neutral P atom interacting with a neutral S atom in vacuum, lowest-energy electronic solution found | scalar-relativistic r²SCAN | relative energy E_rel of the second-lowest vs. the lowest electronic configuration found at 0.125 Å 0.94 eV | relative energy E_rel of the second-lowest vs. the lowest electronic configuration found at 0.15 Å 0.83 eV | relative energy E_rel of the second-lowest vs. the lowest electronic configuration found at 0.35 Å 0.05 eV | relative energy E_rel of the second-lowest vs. the lowest electronic configuration found at 0.45 Å 0.70 eV | relative energy E_rel of the second-lowest vs. the lowest electronic configuration found at 0.5 Å 0.08 eV | relative energy E_rel of the second-lowest vs. the lowest electronic configuration found at 0.8 Å 0.43 eV
third intermediate in the aqueous cleavage of the Si-O bond of Si(OSi(OH)3)F2-OSi(OH)3 (a cluster model of SiO2) by F⁻, 3 further explicit waters, etchant at 1 mol/L, associative path; at this point: adduct | ωB97M-V/SMD//B3LYP-D4 | Si-O Wiberg bond order (bond to the leaving group) 0.47 | IAO atomic charge at the Si centre 1.92 e | IAO atomic charge on the departing O atom -0.98 e
amorphous In-Ga oxide (In:Ga = 1:2), O vacancy (charge +1) | r²SCAN (remark: not checked against measurements; a learned potential made the glass; such forms are almost never the stable ones; some sites may ionize in a larger cell) | SD of the complete ESR hyperfine pattern from In, Ga and H (25-site average) 174.5 mT | narrowest overall EPR linewidth (standard deviation) from In, Ga and H hyperfine interactions across 25 sites 54.8 mT | SD of the complete ESR hyperfine pattern from In, Ga and H (maximum of 25 sites) 638.6 mT | 1σ scatter over 25 sites in the square root of the second central moment of the full ESR spectrum from In, Ga and H hyperfine splittings 146.2 mT
ferroelectric t-BaTiO3(001) (P4mm) between (001)-oriented platinum plates with no voltage across them, 21 cation planes thick, ending in BaO, fcc Pt strained to fit the film, abrupt single-domain model | RPBE on r²SCAN+rVV10 geometries (remark: the same calculation in HSE06 missed its lab check) | E_C − E_F at the interface that the polarisation points away from 0.51 eV | electron injection barrier at the electrode to which the polarization points 0.92 eV | hole Schottky barrier height with polarization pointing away from the interface 1.40 eV | hole barrier Φ_h at the interface with positive bound polarization charge 1.00 eV